DFT results

regular Si-Si bond near the interface of SiO2 on Si(001) under 1.5% biaxial compression, 1.5 Å into the Si from interface 1, at a site bonded to 1 O + 3 Si, Fermi level at the VBM of Si by HISS (remark: one site in one model; a lower state of another sort isn't counted; not checked against measurements) → ΔE_f for charge 0 relative to the neutral site as built 0.00 eV